Simulation summary

Q: What does r2SCAN give for the (100) face of NiFe (space group C2/m) (8.3 Å slab) (remark: doubtful: it includes the strain energy of another functional's geometry)?
A: The γ_surf is 2.10 J/m2.

Task: estimate the PBEsol result for the (111) face of face-centered cubic ruthenium (10.9 Å slab).
Answer: γ_surf 2.79 J/m2

Task: estimate the PBE result for the (0001) face of alpha-quartz germanium dioxide (space group P3121) (9.6 Å slab).
Answer: γ_surf 0.50 J/m2

Task: estimate the SevenNet-0 (machine-learned potential) result for the (11-20) surface of In2GaSb3 (space group P3m1) (9.0 Å film).
Answer: γ_surf 0.32 J/m2